r2SCAN gives calcium holmium copper selenide (CaHoCuSe3) (#63) a hole effective mass along c of 0.55 mₑ, a hole effective mass along [100] of 0.94 mₑ and a hole mass along the b-axis of 2.1 mₑ.
r2SCAN gives KAtO3 (#160) a m_h (∥ ab) of 0.38 mₑ and a hole effective mass along c of 0.26 mₑ.
r2SCAN+rVV10 predicts that Cs3SiS3 (C2/m) has a hole mass along the b-axis of 1.5 mₑ, a hole effective mass at 5 degrees from the direction perpendicular to the ab plane of 1.6 mₑ and a m_h at 5° to [100] of 3.5 mₑ.
r2SCAN+rVV10 predicts that ZnInGaTeS3 (#1) has a hole effective mass at 7° from [11−1] of 0.37 mₑ, a hole effective mass at 26° from [011] of 1.8 mₑ and a hole effective mass at 27° from [1−10] of 6.0 mₑ.
r2SCAN+rVV10 predicts that thallium barium oxide (Tl2BaO2) (#166) has a m_h (∥ ab) of 0.93 mₑ and a hole effective mass along c of 0.54 mₑ.
r2SCAN+rVV10 gives CsAmPS4 (P21/m) a hole mass along the b-axis of 1.8 mₑ.
r2SCAN gives neodymium copper sulfide (NdCuS2) (#14) a hole effective mass at 8° from [101] of 0.36 mₑ, a hole effective mass at 11° from [10−1] of 1.2 mₑ and a hole mass along the b-axis of 1.6 mₑ.
r2SCAN+U+rVV10 gives cesium lithium molybdenum bromide (CsLiMoBr6) (#5) a hole effective mass at 12° from [10−1] of 5.5 mₑ, a hole mass along the b-axis of 6.0 mₑ and a hole effective mass at 2° from [101] of 8.5 mₑ.
r2SCAN predicts that potassium nickel zirconium sulfide (K2Ni2ZrS4) (#2) has a m_h* (20° from b) of 0.29 mₑ, a m_h at 5° to [100] of 3.5 mₑ and a hole effective mass perpendicular to the ab plane of 30 mₑ.
r2SCAN+rVV10 gives thallium indium sulfide (TlIn5S6) (#11) a hole effective mass at 18 degrees from the direction perpendicular to the ab plane of 0.35 mₑ, a hole mass along the b-axis of 0.41 mₑ and a m_h at 18° to [100] of 1.6 mₑ.
r2SCAN+rVV10 gives Rb2Ba6Sb5HO (#140) a m_h (∥ ab) of 0.45 mₑ and a hole effective mass along c of 26 mₑ.
r2SCAN predicts that BaZrWO6 (P-31c) has a m_h (∥ ab) of 1.3 mₑ and a hole effective mass along c of 1.6 mₑ.